| compound | symmetry | functional | remark | result |
|---|---|---|---|---|
| HfTi2O6 | C2 | PBEsol | doubtful: two programs disagree under PBEsol | heat of formation -3.19 eV atom⁻¹ |
| SrGa2B2O7 | R32 | DD-RSH-CAM | - | calculated band-gap energy 8.48 eV |
| L12-ordered CoPd3 | - | r2SCAN | - | a 3.848 angstrom; average Co-site bond length (12 nearest neighbors) 2.721 angstrom |
| Zn2Si2PAs3 | C2 | TASK | - | calculated band-gap energy 1.90 eV |
| LuScIn2N4 | Cmmm | HSE06 | - | density ρ 8.407 g cm⁻³; average distance from each atom to its closest neighbor 2.300 angstrom; a 6.550 angstrom; b 9.309 angstrom; c lattice constant 3.275 angstrom; average Lu-site bond length (6 nearest neighbors) 2.357 angstrom |
| FeGa2 | Fddd | r2SCAN | - | direction-averaged hole mass mh (harmonic mean) 0.238 m_0; highest phonon frequency at q = 0 for the cell used in the calculation 312.8 cm-1 |
| SrPbF6 | Fm-3m | PET-MAD-S 1.6 (machine-learned potential) | - | G_Hill 15.73 GPa; polycrystalline Young's modulus (Hill) 42.61 GPa; elastic stiffness constant C11 127.7 GPa; elastic stiffness constant C12 9.46 GPa; elastic stiffness constant C44 3.54 GPa; Poisson's ratio (Voigt–Reuss–Hill average) 0.355 |
| NbW2C | Cmcm | PBEsol | - | heat of formation 0.01 eV atom⁻¹ |